DFT results

When Pt on Zn's site in zinc-blende ZnS (space group F-43m) is calculated with r2SCAN meta-GGA, the Bader charge on Pt for defect charge state q = 0 is 0.29 e, the Bader charge on Pt for defect charge state q = -1 is 0.06 e and the Bader charge on Pt for defect charge state q = -2 is -0.25 e.
When a platinum interstitial (Pt_i) in orthorhombic antimony(III) selenide is calculated with r²SCAN+rVV10 (remark: this charge state isn't settled), the Bader charge on Pt for defect charge state q = +4 is 0.04 e, the Bader charge on Pt for defect charge state q = +2 is -0.11 e, the Bader charge on Pt for defect charge state q = 0 is -0.41 e, the Bader charge on Pt for defect charge state q = -2 is -0.58 e and the Bader charge on Pt for defect charge state q = -4 is -0.62 e.
We ran r²SCAN+rVV10 on a platinum interstitial (Pt_i) in cubic ordered InAs0.25P0.75 (space group P-43m) (alloy with ordered site occupancies) and found that its Bader charge on Pt for defect charge state q = +1 is -0.48 e and its Bader charge on Pt for defect charge state q = 0 is -0.55 e.
We ran r2SCAN meta-GGA on platinum incorporated on the lanthanum sublattice (PtLa) in hexagonal lanthanum(III) oxide (space group P-3m1) and found that its Bader charge on Pt for defect charge state q = -3 is -0.15 e.